First-principles data

DLPNO-CCSD(T)/CBS//B3LYP-D4 plus ωB97M-V/SMD solvation run on water-induced Si–Si bond scission in the SiF3-SiH3 cluster model of silicon in aqueous solution, microsolvated by 3 additional waters, in pure water, associative channel (remark: this method missed its lab check) finished: ΔG_PC relative to isolated reactants (T = 25 °C) = -88.6 kJ mol⁻¹
PBE0-D3(BJ)/SMD//B3LYP-D4 run on Ti–O bond cleavage in Ti(OH)2F-OTi(OH)3 (a cluster model of TiO2) by HF2⁻ in aqueous solution, 3 additional explicit water molecules, 1 M etchant, pathway in which the metal first binds the incoming group (remark: this method missed its lab check; includes the metal's uptake of water; the metal may hold too few waters; forms with a further bridge, which can be much lower, were left out) finished: ΔG_PC relative to isolated reactants (T = 25 °C) = -34.8 kJ mol⁻¹
LC-ωPBE-D3(BJ)/SMD//B3LYP-D4 run on aqueous OH⁻-induced Ge–Ge bond cleavage in Ge(OGeH3)2(GeH3)–GeH3, a cluster model for germanium beneath its native oxide, plus 3 explicit H2O, etchant conc. 1 M, proceeding associatively (remark: this method missed its lab check) finished: ΔG_PC relative to isolated reactants (T = 25 °C) = 1.6 kJ mol⁻¹
ωB97M-V/SMD//B3LYP-D4 run on neutral hydrolysis of the Si–O bond in the Sn silicate model cluster SiF3-OSn(OH)3 in water, microsolvated by 3 additional waters, in pure water, associative channel (remark: this method missed its lab check; includes the metal's uptake of water; the metal may hold too few waters; forms with a further bridge, which can be much lower, were left out) finished: ΔG_PC relative to isolated reactants (T = 25 °C) = -36.6 kJ mol⁻¹
ωB97M-V/C-PCM//B3LYP-D4 run on Ge–Ge scission by F⁻ in aqueous media (germanium modeled as the Ge(GeH3)(OH)2–GeH3 cluster), 1 additional explicit water molecule(s), etchant 1 mol/L, associative pathway (remark: this method missed its lab check; with so few waters the separated reactants lie too high, so the etchant seems too reactive) finished: ΔG_PC relative to isolated reactants (T = 25 °C) = -14.9 kJ mol⁻¹
r2SCAN-D4/SMD//B3LYP-D4 run on oxidation of the Ge–Si bond in GeH3-SiH3 (a cluster model of SiGe) by aqueous H2O2 in the presence of F⁻, 3 more explicit waters, c(etchant) = 1 mol/L, etchant preassembled, oxidation in multiple steps (remark: this method missed its lab check) finished: ΔG_PC relative to isolated reactants (T = 25 °C) = -389.1 kJ mol⁻¹
LC-ωPBE-D3(BJ)/SMD//B3LYP-D4 run on reaction of the SnO2 model cluster Sn(OH)3-OSn(OH)3 with HF2⁻ and NH4⁺ in water that breaks the Sn–O bond, route starting with metal binding of the new group, in 1 M pre-associated etchant with 3 extra explicit solvent waters (remark: this method missed its lab check; includes the metal's uptake of water; the metal may hold too few waters; forms with a further bridge, which can be much lower, were left out) finished: ΔG_PC relative to isolated reactants (T = 25 °C) = -119.4 kJ mol⁻¹
r2SCAN-D4/SMD//B3LYP-D4 run on the aqueous cleavage of the Si-Si bond of Si(SiH3)2(OH)-SiH3 (a cluster model of silicon) by OH⁻, 4 further explicit waters, etchant at 1 mol/L, associative path (remark: this method missed its lab check) finished: ΔG_PC relative to isolated reactants (T = 25 °C) = -97.1 kJ mol⁻¹
r2SCAN-D4/SMD//B3LYP-D4 run on Si–Si bond cleavage in the silicon cluster model SiH2(OH)-SiH3 by HF2⁻ in the presence of NH4⁺ in aqueous solution, 3 additional explicit water molecules, 1 M preassociated etchant, associative pathway (remark: this method missed its lab check) finished: ΔG_PC relative to isolated reactants (T = 25 °C) = -100.0 kJ mol⁻¹
ωB97M-V/SMD//B3LYP-D4 run on neutral In–P bond hydrolysis in In(OH)2(H2O)–PH2 (InP cluster model) in water, cluster-continuum, 1 added explicit waters, pure H2O, hydrolysis path (remark: this method missed its lab check; includes the metal's uptake of water; the metal may hold too few waters) finished: ΔG_PC relative to isolated reactants (T = 25 °C) = 34.3 kJ mol⁻¹
ωB97M-V/SMD//B3LYP-D4 run on hydrolytic Si–N scission by the acid H3O⁺(aq) in a Si(NH2)3-NH2 cluster representing silicon nitride, plus 4 explicit H2O, etchant conc. 1 M, proceeding associatively (remark: this method missed its lab check) finished: ΔG_PC relative to isolated reactants (T = 25 °C) = -132.2 kJ mol⁻¹
LC-ωPBE-D3(BJ)/SMD//B3LYP-D4 run on the aqueous cleavage of the Si-Ge bond of Si(OH)2-Ge on an edge of a ten-atom cage cut from silicon and capped with H, as on a (100) face, with Si elsewhere (a cluster model of SiGe) by HF2⁻, 3 further explicit waters, etchant at 1 mol/L, associative path (remark: this method missed its lab check) finished: ΔG_PC relative to isolated reactants (T = 25 °C) = -56.5 kJ mol⁻¹
ωB97M-V/SMD//B3LYP-D4 run on Ga–N bond cleavage in Ga(OH)F(H2O)-NHGa(OH)2(H2O) (a cluster model of GaN) by HF2⁻ in aqueous solution, 3 additional explicit water molecules, 1 M etchant, pathway in which the metal first binds the incoming group (remark: this method missed its lab check; includes the metal's uptake of water; the metal may hold too few waters; forms with a further bridge, which can be much lower, were left out) finished: ΔG_PC relative to isolated reactants (T = 25 °C) = -46.5 kJ mol⁻¹
PBE0-D3(BJ)/SMD//B3LYP-D4 run on reaction of SiH3-SiH3 with H2O in water breaking the Si-Si bond (Si cluster model), microsolvated by 6 additional waters, in pure water, associative channel (remark: this method missed its lab check) finished: ΔG_PC relative to isolated reactants (T = 25 °C) = -37.7 kJ mol⁻¹
r2SCAN-D4/SMD//B3LYP-D4 run on Mo–O bond cleavage in MoO2(OH)-OMoO2OH (a cluster model of MoO3) by HF2⁻ in aqueous solution, 6 additional explicit water molecules, 1 M etchant, pathway in which the metal first binds the incoming group (remark: this method missed its lab check; includes the metal's uptake of water; the metal may hold too few waters; forms with a further bridge, which can be much lower, were left out) finished: ΔG_PC relative to isolated reactants (T = 25 °C) = -48.3 kJ mol⁻¹
PBE0-D3(BJ)/SMD//B3LYP-D4 run on H3PO4 attack on a Ti(OH)3-OTi(OH)3 cluster representing TiO2 with Ti–O bond rupture in aqueous medium, no additional explicit H2O molecules, 1 mol/L etchant, path in which the incoming group first binds to the metal (remark: this method missed its lab check; includes the metal's uptake of water; the metal may hold too few waters; forms with a further bridge, which can be much lower, were left out) finished: ΔG_PC relative to isolated reactants (T = 25 °C) = -14.4 kJ mol⁻¹
LC-ωPBE-D3(BJ)/SMD//B3LYP-D4 run on oxidation of the Ge–Si bond in Ge(OH)3-SiH3 (a cluster model of SiGe) by aqueous H2O2 in the presence of HCl, 3 more explicit waters, c(etchant) = 1 mol/L, etchant preassembled, oxidation in multiple steps (remark: this method missed its lab check) finished: ΔG_PC relative to isolated reactants (T = 25 °C) = -436.3 kJ mol⁻¹
LC-ωPBE-D3(BJ)/SMD//B3LYP-D4 run on oxidation of the Ge–Si bond in Ge(OH)3-SiH3 (a cluster model of SiGe) by aqueous H2O2 in the presence of HF, 3 more explicit waters, c(etchant) = 1 mol/L, etchant preassembled, oxidation in multiple steps (remark: this method missed its lab check) finished: ΔG_PC relative to isolated reactants (T = 25 °C) = -429.0 kJ mol⁻¹
ωB97M-V/SMD//B3LYP-D4 run on aqueous-phase silicon–nitrogen bond scission by two HF in silicon nitride modeled as the Si(NH2)2(OH)-NH2 cluster, 3 additional explicit water molecules, 1 M preassociated etchant, associative pathway (remark: this method missed its lab check) finished: ΔG_PC relative to isolated reactants (T = 25 °C) = -122.0 kJ mol⁻¹
r2SCAN-D4/SMD//B3LYP-D4 run on the aqueous cleavage of the Si-N bond of Si(OSiH3)3-NHSiH3 (a cluster model of silicon oxynitride) by F⁻ with NH4⁺, 3 further explicit waters, etchant at 1 mol/L, its parts already together, associative path (remark: this method missed its lab check) finished: ΔG_PC relative to isolated reactants (T = 25 °C) = -2.9 kJ mol⁻¹
ωB97M-V/SMD//B3LYP-D4 run on H2SO4 attack on a WO2(OH)-OWO2OH cluster representing WO3 with W–O bond rupture in aqueous medium, route starting with metal binding of the new group, in 1 M pre-associated etchant with 3 extra explicit solvent waters (remark: this method missed its lab check; includes the metal's uptake of water; the metal may hold too few waters; forms with a further bridge, which can be much lower, were left out) finished: ΔG_PC relative to isolated reactants (T = 25 °C) = -18.1 kJ mol⁻¹
DLPNO-CCSD(T)/CBS//B3LYP-D4 plus ωB97M-V/SMD solvation run on the aqueous cleavage of the Si-Si bond of SiH2(OH)-SiH3 (a cluster model of silicon) by NH2O⁻, 3 further explicit waters, etchant at 1 mol/L, associative path (remark: this method missed its lab check) finished: ΔG_PC relative to isolated reactants (T = 25 °C) = -106.8 kJ mol⁻¹
DLPNO-CCSD(T)/CBS//B3LYP-D4 plus ωB97M-V/SMD solvation run on the aqueous cleavage of the Si-B bond of SiF3-BH3⁻ (a cluster model of boron-doped silicon) by F⁻, 3 further explicit waters, etchant at 1 mol/L, associative path (remark: this method missed its lab check; continuum solvation is poor at so high a charge) finished: ΔG_PC relative to isolated reactants (T = 25 °C) = -70.2 kJ mol⁻¹
PBE0-D3(BJ)/SMD//B3LYP-D4 run on Si-C scission of SiF3-CH2NH2 by undissociated HF in water, modelling a low-k film before or after plasma exposure, plus 3 explicit H2O, etchant conc. 1 M, proceeding associatively (remark: this method missed its lab check) finished: ΔG_PC relative to isolated reactants (T = 25 °C) = -166.8 kJ mol⁻¹
PBE0-D3(BJ)/SMD//B3LYP-D4 run on Ge–Si bond cleavage in Ge(SiH3)(OH)2-SiH3 (a cluster model of SiGe) by OH⁻ in aqueous solution, plus 2 explicit H2O, etchant conc. 1 M, proceeding associatively (remark: this method missed its lab check) finished: ΔG_PC relative to isolated reactants (T = 25 °C) = -15.0 kJ mol⁻¹
DLPNO-CCSD(T)/CBS//B3LYP-D4 plus ωB97M-V/SMD solvation run on aqueous cleavage of the Si-F bond of Si(OH)3-F by water (helped by F⁻), plus 3 explicit H2O, etchant conc. 1 M, proceeding associatively (remark: this method missed its lab check) finished: ΔG_PC relative to isolated reactants (T = 25 °C) = 13.6 kJ mol⁻¹
PBE0-D3(BJ)/SMD//B3LYP-D4 run on Si–Ge bond cleavage in Si(GeH3)(OH)2-GeH3 (a cluster model of SiGe) by OH⁻ in aqueous solution, 1 additional explicit water molecule(s), etchant 1 mol/L, associative pathway (remark: this method missed its lab check; with so few waters the separated reactants lie too high, so the etchant seems too reactive) finished: ΔG_PC relative to isolated reactants (T = 25 °C) = -105.4 kJ mol⁻¹
ωB97M-V/SMD//B3LYP-D4 run on Ge–H bond oxidation in GeH(GeH3)2-H (germanium cluster model) by aqueous Cl2, one-step oxidation, [etchant] = 1 M, 3 extra explicit H2O (remark: this method missed its lab check) finished: ΔG_PC relative to isolated reactants (T = 25 °C) = -277.0 kJ mol⁻¹
ωB97M-V/SMD//B3LYP-D4 run on the aqueous cleavage of the Sn-O bond of Sn(OH)3-OSn(OH)3 (a cluster model of SnO2) by OH⁻, 6 further explicit waters, etchant at 1 mol/L, hydrolysis (remark: this method missed its lab check; includes the metal's uptake of water; the metal may hold too few waters; forms with a further bridge, which can be much lower, were left out) finished: ΔG_PC relative to isolated reactants (T = 25 °C) = -151.4 kJ mol⁻¹
r2SCAN-D4/SMD//B3LYP-D4 run on the aqueous cleavage of the Si-Ge bond of Si(OH)3-Ge(GeH3)3 (a cluster model of SiGe) by HF2⁻, 3 further explicit waters, etchant at 1 mol/L, associative path (remark: this method missed its lab check) finished: ΔG_PC relative to isolated reactants (T = 25 °C) = -87.1 kJ mol⁻¹
PBE0-D3(BJ)/SMD//B3LYP-D4 run on the aqueous cleavage of the In-O bond of In(OH)2(H2O)-OSi(OH)3 (a cluster model of a silicate of In) by HF, 3 further explicit waters, etchant at 1 mol/L, a path on which the metal first binds the new group (remark: this method missed its lab check; includes the metal's uptake of water; the metal may hold too few waters; forms with a further bridge, which can be much lower, were left out) finished: ΔG_PC relative to isolated reactants (T = 25 °C) = -38.4 kJ mol⁻¹
ωB97M-V/C-PCM//B3LYP-D4 run on F⁻ attack on GeH3-OH with Ge–O bond breaking in aqueous medium, plus 3 explicit H2O, etchant conc. 1 M, proceeding associatively (remark: this method missed its lab check) finished: ΔG_PC relative to isolated reactants (T = 25 °C) = 95.1 kJ mol⁻¹